Relaxed structures from a DFT study of Si on C's site at the 30° Shockley partial in C (Fd-3m)

They can include metastable forms and reference structures, such as a clean host or a free molecule. Learned potentials proposed many of the starting structures, and made any amorphous part.

The defect in the dipole's cell (C575Si), relaxed in r2SCAN:
576
Lattice="13.4648 -12.3769 0.6472 12.7765 12.3769 -0.4994 0 0 10.0687" pbc="T T T"
C 7.855 5.913 -0.179
C 10.813 3.85 -0.058
C 16.619 4.384 -0.073
C 12.256 5.908 -0.055
C 16.609 5.915 -0.085
C 9.329 6.424 -0.114
C 18.054 6.435 -0.127
C 9.342 7.972 -0.1
C 9.402 1.782 -0.024
C 13.774 1.8 0.013
C 10.848 2.308 -0.017
C 15.21 2.32 -0.009
C 15.18 3.86 -0.042
C 12.267 4.366 -0.045
C 13.71 6.421 -0.05
C 13.719 7.961 -0.036
C 10.816 8.485 -0.047
C 15.169 8.471 -0.044
C 10.856 10.033 0.001
C 15.193 10.01 -0.009
C 12.331 10.548 0.029
C 8.117 -0.292 0.133
C 12.397 -0.262 0.086
C 9.508 0.237 0.076
C 13.829 0.256 0.067
C 8.142 -1.853 0.206
C 18.368 -4.382 0.305
C 6.736 -3.94 0.313
C 6.735 -2.454 0.303
C 19.823 -2.314 0.35
C 5.279 -4.427 0.375
C 19.827 -3.865 0.371
C 3.852 -1.859 0.467
C 21.333 -1.949 0.526
C 3.887 -0.282 0.559
C 2.507 0.251 0.622
C 2.63 1.815 0.741
C 25.884 -0.259 0.761
Si 21.48 -0.231 0.826
C 24.468 0.275 0.797
C 4.13 2.316 0.803
C 4.161 3.861 0.863
C 21.669 2.391 1.005
C 21.682 3.915 1.011
C 5.643 4.355 0.977
C 7.119 6.438 1.043
C 20.202 1.933 1.148
C 8.607 3.84 1.138
C 18.785 4.419 1.116
C 18.78 5.936 1.109
C 6.027 -0.436 1.201
C 7.183 1.744 1.154
C 8.639 2.293 1.186
C 17.371 2.344 1.21
C 13.003 3.853 1.225
C 17.349 3.881 1.175
C 10.071 4.362 1.177
C 14.448 4.37 1.216
C 10.063 5.909 1.166
C 14.437 5.908 1.205
C 11.526 6.423 1.197
C 15.884 6.423 1.186
C 11.538 7.968 1.214
C 15.889 7.955 1.194
C 13.001 8.48 1.232
C 14.573 -0.257 1.334
C 11.658 0.251 1.334
C 16 0.267 1.311
C 11.593 1.794 1.267
C 15.945 1.811 1.253
C 13.035 2.312 1.259
C 13.036 10.024 1.274
C 14.494 10.538 1.277
C 11.752 -10.533 1.384
C 13.21 -10.024 1.386
C 13.242 -8.481 1.429
C 14.703 -7.974 1.446
C 13.234 -3.859 1.442
C 13.2 -2.318 1.408
C 10.288 -1.815 1.418
C 14.641 -1.801 1.4
C 10.227 -0.272 1.361
C 18.823 -0.201 1.351
C 7.347 0.202 1.351
C 10.353 -7.955 1.472
C 10.354 -6.424 1.481
C 14.713 -6.43 1.465
C 11.802 -5.91 1.461
C 16.175 -5.922 1.496
C 11.789 -4.374 1.452
C 16.164 -4.374 1.487
C 8.886 -3.88 1.496
C 17.624 -3.857 1.525
C 8.861 -2.344 1.465
C 17.591 -2.308 1.481
C 6.009 -1.908 1.55
C 19.042 -1.76 1.511
C 19.115 -6.458 1.618
C 7.455 -5.932 1.562
C 7.45 -4.414 1.557
C 20.077 0.483 1.575
C 20.589 -4.377 1.685
C 4.557 -3.915 1.657
C 4.573 -2.392 1.671
C 22.081 -3.889 1.801
C 22.106 -2.349 1.848
C 4.739 0.213 1.793
C 23.613 -1.816 1.916
C 1.788 -0.27 1.862
C 0.372 0.261 1.899
C 23.766 -0.237 2.066
C 4.866 1.764 2.058
C 22.419 0.354 2.215
C 22.404 1.89 2.229
C 6.386 2.246 2.303
C 6.385 3.821 2.285
C 20.957 4.433 2.298
C 7.856 5.914 2.339
C 19.49 2.481 2.387
C 19.495 3.957 2.367
C 7.858 4.351 2.356
C 16.62 4.384 2.445
C 16.61 5.916 2.433
C 9.329 6.424 2.407
C 18.055 6.436 2.391
C 9.341 7.974 2.424
C 9.394 1.78 2.496
C 13.776 1.8 2.53
C 18.08 1.858 2.475
C 10.845 2.306 2.501
C 15.211 2.321 2.509
C 10.812 3.849 2.46
C 15.181 3.861 2.475
C 12.266 4.366 2.472
C 12.256 5.908 2.462
C 13.711 6.422 2.467
C 13.721 7.963 2.48
C 10.816 8.486 2.473
C 15.175 8.474 2.472
C 10.852 10.032 2.523
C 15.207 10.015 2.506
C 13.916 -10.548 2.63
C 12.404 -0.261 2.602
C 16.701 -0.244 2.607
C 9.469 0.239 2.607
C 13.834 0.257 2.584
C 18.075 0.285 2.561
C 12.329 10.546 2.55
C 11.059 -9.995 2.679
C 15.388 -10.035 2.654
C 11.077 -8.464 2.711
C 15.425 -8.492 2.705
C 12.525 -7.959 2.7
C 12.53 -6.422 2.715
C 13.983 -5.913 2.719
C 9.618 -4.384 2.743
C 13.97 -4.373 2.711
C 11.057 -3.863 2.711
C 15.422 -3.859 2.723
C 11.026 -2.324 2.678
C 15.384 -2.318 2.685
C 8.119 -1.835 2.728
C 12.46 -1.805 2.656
C 16.826 -1.792 2.694
C 8.025 -0.301 2.661
C 16.899 -7.99 2.755
C 8.183 -6.431 2.797
C 16.91 -6.438 2.774
C 9.629 -5.914 2.754
C 18.381 -5.927 2.84
C 18.378 -4.364 2.824
C 6.716 -3.897 2.834
C 6.702 -2.353 2.824
C 5.276 -4.418 2.893
C 19.854 -3.835 2.891
C 19.853 -2.261 2.871
C 3.887 -1.858 2.982
C 21.391 -1.774 3.1
C 3.993 -0.301 3.063
C 2.555 0.246 3.122
C 20.24 0.452 3.196
C 25.887 -0.262 3.297
C 21.579 -0.196 3.349
C 24.479 0.269 3.335
C 2.643 1.811 3.252
C 4.136 2.309 3.316
C 4.165 3.86 3.377
C 21.676 2.418 3.507
C 21.685 3.93 3.53
C 5.645 4.356 3.492
C 20.246 1.926 3.559
C 18.782 4.425 3.647
C 18.779 5.94 3.637
C 7.12 6.443 3.559
C 7.162 1.736 3.681
C 8.632 2.287 3.706
C 17.366 2.346 3.735
C 8.604 3.837 3.656
C 13.003 3.853 3.741
C 17.346 3.884 3.7
C 10.07 4.36 3.695
C 14.448 4.37 3.733
C 10.062 5.907 3.682
C 14.437 5.908 3.722
C 11.527 6.422 3.714
C 15.883 6.422 3.704
C 11.539 7.966 3.73
C 15.887 7.953 3.713
C 13.003 8.478 3.748
C 18.946 -0.202 3.782
C 11.661 0.251 3.844
C 15.987 0.265 3.844
C 11.595 1.794 3.782
C 15.94 1.812 3.778
C 13.036 2.313 3.776
C 13.04 10.021 3.789
C 14.499 10.537 3.791
C 11.757 -10.535 3.909
C 13.211 -10.023 3.907
C 13.242 -8.48 3.948
C 13.198 -2.318 3.928
C 10.29 -1.815 3.93
C 14.638 -1.801 3.921
C 10.234 -0.271 3.868
C 14.566 -0.257 3.865
C 7.272 0.201 3.936
C 14.704 -7.972 3.964
C 10.354 -7.948 3.99
C 10.356 -6.42 4
C 14.714 -6.428 3.983
C 11.802 -5.909 3.979
C 16.177 -5.918 4.014
C 11.789 -4.373 3.97
C 16.168 -4.37 4.003
C 8.887 -3.88 4.008
C 13.234 -3.859 3.96
C 17.633 -3.847 4.042
C 8.863 -2.344 3.976
C 17.602 -2.296 3.995
C 19.072 -1.742 4.019
C 19.118 -6.454 4.134
C 7.455 -5.931 4.072
C 7.45 -4.413 4.064
C 20.593 -4.365 4.2
C 4.553 -3.918 4.18
C 4.563 -2.399 4.208
C 5.984 -1.905 4.16
C 22.075 -3.869 4.312
C 22.105 -2.314 4.37
C 23.603 -1.814 4.437
C 1.804 -0.272 4.37
C 4.661 0.219 4.376
C 0.389 0.258 4.406
C 5.972 -0.433 4.524
C 23.698 -0.248 4.571
C 22.247 0.302 4.643
C 4.845 1.774 4.587
C 22.355 1.864 4.722
C 6.379 2.258 4.823
C 6.382 3.825 4.803
C 20.96 4.427 4.814
C 19.532 2.362 4.887
C 19.518 3.905 4.876
C 7.858 4.353 4.872
C 7.856 5.915 4.854
C 9.329 6.426 4.919
C 18.053 6.437 4.91
C 9.341 7.979 4.934
C 9.403 1.781 5.01
C 13.773 1.8 5.049
C 18.114 1.835 4.982
C 10.849 2.308 5.017
C 15.208 2.321 5.028
C 10.814 3.848 4.976
C 15.179 3.861 4.994
C 12.267 4.366 4.989
C 16.618 4.385 4.963
C 12.257 5.907 4.979
C 16.609 5.916 4.951
C 13.711 6.421 4.984
C 13.72 7.96 4.998
C 10.818 8.485 4.986
C 15.17 8.47 4.99
C 10.858 10.028 5.035
C 15.195 10.009 5.025
C 13.924 -10.549 5.144
C 12.396 -0.262 5.122
C 16.762 -0.244 5.102
C 9.509 0.237 5.111
C 13.827 0.256 5.104
C 18.204 0.298 5.051
C 12.333 10.544 5.062
C 11.04 -10.015 5.192
C 15.393 -10.036 5.169
C 11.067 -8.473 5.228
C 15.428 -8.492 5.22
C 12.521 -7.965 5.217
C 12.528 -6.425 5.232
C 13.983 -5.913 5.236
C 13.971 -4.372 5.227
C 11.055 -3.863 5.228
C 15.425 -3.857 5.239
C 11.022 -2.324 5.196
C 15.39 -2.313 5.201
C 8.142 -1.853 5.241
C 12.457 -1.805 5.174
C 16.841 -1.787 5.207
C 8.117 -0.292 5.168
C 16.901 -7.99 5.27
C 8.18 -6.429 5.315
C 16.912 -6.437 5.289
C 9.627 -5.913 5.271
C 9.615 -4.383 5.261
C 18.379 -4.362 5.34
C 6.735 -3.939 5.347
C 6.735 -2.454 5.338
C 18.382 -5.926 5.356
C 5.279 -4.426 5.41
C 19.853 -3.831 5.408
C 19.852 -2.253 5.391
C 3.853 -1.86 5.501
C 21.377 -1.772 5.627
C 3.89 -0.282 5.593
C 2.512 0.25 5.656
C 25.888 -0.264 5.792
C 24.469 0.265 5.825
C 2.633 1.815 5.775
C 4.132 2.316 5.837
C 21.507 -0.215 5.892
C 4.162 3.862 5.897
C 21.669 2.397 6.027
C 21.682 3.92 6.045
C 5.644 4.356 6.01
C 18.781 5.936 6.145
C 7.121 6.441 6.074
C 6.027 -0.436 6.236
C 7.183 1.744 6.188
C 20.23 1.91 6.155
C 8.639 2.293 6.22
C 17.376 2.342 6.244
C 8.607 3.84 6.171
C 17.35 3.88 6.21
C 10.071 4.361 6.21
C 18.786 4.417 6.151
C 10.063 5.906 6.196
C 14.437 5.908 6.24
C 11.527 6.421 6.23
C 15.884 6.423 6.221
C 11.54 7.965 6.246
C 15.889 7.955 6.229
C 16.008 0.267 6.347
C 11.593 1.794 6.302
C 15.948 1.811 6.288
C 13.035 2.313 6.294
C 13.003 3.853 6.259
C 14.448 4.371 6.251
C 13.003 8.478 6.265
C 13.038 10.021 6.307
C 14.496 10.536 6.31
C 11.755 -10.54 6.416
C 13.212 -10.027 6.419
C 13.2 -2.318 6.443
C 14.642 -1.8 6.436
C 10.227 -0.272 6.396
C 14.577 -0.257 6.371
C 18.892 -0.207 6.355
C 7.348 0.202 6.385
C 11.657 0.251 6.369
C 13.242 -8.483 6.463
C 10.352 -7.954 6.506
C 14.704 -7.974 6.48
C 10.354 -6.423 6.516
C 14.714 -6.43 6.499
C 11.802 -5.91 6.495
C 16.177 -5.919 6.53
C 11.789 -4.373 6.486
C 16.167 -4.371 6.52
C 8.886 -3.88 6.531
C 13.234 -3.858 6.476
C 8.861 -2.344 6.499
C 17.599 -2.301 6.513
C 10.288 -1.815 6.453
C 19.056 -1.752 6.543
C 20.215 0.435 6.493
C 7.455 -5.93 6.597
C 7.45 -4.413 6.592
C 17.63 -3.85 6.559
C 6.009 -1.908 6.585
C 19.118 -6.455 6.651
C 20.595 -4.369 6.714
C 4.557 -3.914 6.692
C 4.573 -2.392 6.706
C 22.08 -3.878 6.822
C 4.74 0.213 6.828
C 22.114 -2.33 6.876
C 23.617 -1.824 6.944
C 1.792 -0.271 6.893
C 0.379 0.258 6.926
C 23.75 -0.257 7.057
C 22.364 0.275 7.095
C 4.866 1.764 7.092
C 22.394 1.86 7.22
C 6.386 2.246 7.337
C 6.385 3.82 7.319
C 20.959 4.432 7.327
C 19.506 2.452 7.405
C 19.503 3.94 7.394
C 7.858 4.35 7.388
C 7.856 5.911 7.37
C 9.33 6.419 7.433
C 18.056 6.434 7.426
C 9.343 7.963 7.446
C 9.394 1.78 7.53
C 18.098 1.849 7.503
C 10.845 2.306 7.536
C 15.213 2.32 7.543
C 10.812 3.848 7.494
C 15.182 3.86 7.51
C 12.266 4.366 7.507
C 16.622 4.382 7.479
C 12.256 5.908 7.496
C 16.611 5.915 7.467
C 13.711 6.422 7.502
C 13.721 7.962 7.515
C 10.817 8.48 7.503
C 15.175 8.474 7.507
C 15.207 10.015 7.541
C 12.405 -0.261 7.637
C 16.731 -0.244 7.631
C 9.469 0.239 7.641
C 13.837 0.256 7.618
C 18.127 0.286 7.577
C 13.778 1.8 7.565
C 10.856 10.025 7.552
C 12.331 10.543 7.58
C 13.92 -10.55 7.662
C 11.054 -10.013 7.701
C 15.39 -10.035 7.687
C 11.073 -8.472 7.742
C 15.426 -8.492 7.739
C 12.523 -7.964 7.733
C 12.529 -6.424 7.748
C 13.971 -4.372 7.744
C 11.057 -3.863 7.745
C 11.026 -2.324 7.713
C 15.388 -2.316 7.718
C 12.461 -1.805 7.69
C 16.835 -1.79 7.725
C 8.025 -0.301 7.696
C 16.9 -7.99 7.788
C 8.183 -6.431 7.83
C 16.911 -6.438 7.807
C 9.628 -5.914 7.787
C 13.983 -5.914 7.752
C 9.617 -4.384 7.777
C 15.424 -3.858 7.756
C 8.119 -1.835 7.763
C 18.381 -5.929 7.872
C 5.277 -4.418 7.928
C 18.379 -4.366 7.855
C 6.716 -3.897 7.869
C 19.856 -3.84 7.921
C 6.702 -2.353 7.859
C 19.86 -2.269 7.9
C 3.887 -1.858 8.016
C 21.406 -1.793 8.12
C 3.992 -0.301 8.098
C 2.555 0.245 8.155
C 20.287 0.427 8.203
C 25.888 -0.264 8.31
C 21.618 -0.22 8.293
C 24.484 0.264 8.34
C 2.642 1.81 8.286
C 4.136 2.308 8.35
C 4.164 3.858 8.411
C 21.683 2.411 8.517
C 5.644 4.353 8.525
C 20.264 1.901 8.581
C 21.687 3.925 8.552
C 7.118 6.436 8.591
C 7.161 1.736 8.716
C 8.632 2.287 8.74
C 8.603 3.837 8.69
C 17.35 3.879 8.732
C 10.069 4.36 8.729
C 18.787 4.415 8.676
C 10.062 5.906 8.715
C 18.781 5.934 8.668
C 11.527 6.422 8.748
C 15.883 6.422 8.738
C 15.887 7.953 8.748
C 18.979 -0.214 8.813
C 11.595 1.794 8.816
C 15.947 1.81 8.809
C 13.037 2.313 8.81
C 17.374 2.341 8.765
C 13.003 3.853 8.776
C 14.449 4.37 8.767
C 14.437 5.908 8.756
C 11.539 7.966 8.764
C 13.002 8.479 8.783
C 13.039 10.022 8.822
C 14.497 10.537 8.825
C 11.759 -10.539 8.933
C 13.212 -10.024 8.936
C 10.234 -0.271 8.903
C 14.573 -0.257 8.894
C 11.661 0.251 8.877
C 16 0.265 8.871
C 13.242 -8.481 8.98
C 10.355 -7.951 9.02
C 14.703 -7.973 8.997
C 10.356 -6.422 9.032
C 14.713 -6.429 9.016
C 11.802 -5.91 9.012
C 16.176 -5.92 9.047
C 11.789 -4.373 9.003
C 16.167 -4.372 9.036
C 8.887 -3.881 9.042
C 13.234 -3.859 8.993
C 8.863 -2.344 9.011
C 13.2 -2.318 8.961
C 17.603 -2.3 9.026
C 10.29 -1.815 8.964
C 14.641 -1.801 8.954
C 7.271 0.201 8.97
C 7.456 -5.933 9.106
C 7.45 -4.415 9.099
C 17.631 -3.853 9.074
C 19.075 -1.76 9.05
C 19.115 -6.46 9.167
C 20.588 -4.381 9.23
C 4.552 -3.918 9.214
C 4.563 -2.399 9.242
C 5.984 -1.905 9.195
C 22.082 -3.9 9.326
C 22.105 -2.374 9.375
C 1.799 -0.272 9.403
C 4.66 0.219 9.411
C 0.381 0.259 9.436
C 23.606 -1.825 9.463
C 22.361 0.343 9.505
C 5.971 -0.433 9.559
C 23.737 -0.247 9.567
C 4.844 1.774 9.621
C 22.383 1.877 9.72
C 6.381 3.824 9.838
C 20.961 4.419 9.845
C 6.378 2.257 9.857
C 19.533 2.354 9.924
C 19.52 3.899 9.907
C 7.857 4.352 9.907
C 18.114 1.832 10.015
C 16.761 -0.246 10.131
C 18.201 0.298 10.087
C 13.92 -10.549 10.177
C 11.05 -10.004 10.218
C 15.391 -10.037 10.203
C 11.023 -2.324 10.23
C 15.39 -2.314 10.234
C 12.458 -1.805 10.207
C 16.841 -1.79 10.239
C 11.072 -8.469 10.259
C 15.425 -8.494 10.254
C 12.523 -7.962 10.25
C 16.898 -7.994 10.304
C 8.181 -6.433 10.348
C 12.53 -6.424 10.266
C 16.908 -6.444 10.324
C 9.627 -5.916 10.305
C 13.983 -5.913 10.27
C 9.615 -4.384 10.295
C 13.971 -4.372 10.261
C 11.055 -3.863 10.262
C 15.425 -3.858 10.273
C 18.375 -5.937 10.39
